Computed values

1. 4H-silicon carbide, chlorine–oxygen complex (Cl<sub>C</sub>–O<sub>i</sub>), 4H polytype, charge +3, on the C site with 4 Si at 1.88 to 1.90 Å, atom: Cl with 4 Si at 2.25 to 2.34 Å and 1 O at 2.55 Å, part of the defect: PBEsol ΔSCF on r²SCAN geometries (remark: such values missed their lab check, which had only other elements) Cl 2p BE shift referenced to the chlorine-on-carbon defect with charge +3 -0.04 eV
2. zinc-blende ZnSe (space group F-43m), Cl on Se's site next to Li on Zn's site, charge 0, atom: Cl with 1 Li at 2.46 Å and 3 Zn at 2.57 to 2.58 Å, part of the defect: PBEsol ΔSCF on r²SCAN geometries (remark: such values missed their lab check, which had only other elements) Cl 2p BE shift referenced to the chlorine-on-selenium defect with charge +1 -0.24 eV
3. cuprite cuprous oxide, chlorine–sodium complex (Cl<sub>O</sub>–Na<sub>Cu</sub>), charge +1, atom: Cl with 3 Cu at 2.11 to 2.18 Å and 1 Na at 2.51 Å, part of the defect: HSE06 ΔSCF on r²SCAN geometries (remark: such values missed their lab check, which had only other elements) Cl 2p BE shift referenced to the chlorine-on-oxygen defect with charge +1 -0.76 eV